First-principles data

At the bond-order (force field) level, rhombohedral Cd2SeTe (R3m) (-1.2% biaxial strain parallel to (0001)) shows a volume of 30.2 Å³/atom.